First-principles data

We ran HSE on Ba2AlSbSe5 (space group Cmc21, no. 36) and found that its ion-clamped dielectric constant is 6.95, its index of refraction (n) is 2.64, its birefringence is 0.323, its reflectivity below the band gap is 0.203 and its electronic part of the polarisability (αel) is 41.7 Å³ per formula unit.
We ran r²SCAN on YBiSn2O7 (space group Imma, no. 74) (remark: has imaginary modes) and found that its ion-clamped dielectric constant is 4.69, its index of refraction (n) is 2.17, its birefringence is 0.017, its reflectivity below the band gap is 0.136, its electronic part of the polarisability (αel) is 19.1 Å³ per formula unit and its maximum polar-mode LO frequency ωLO is 705 cm^-1.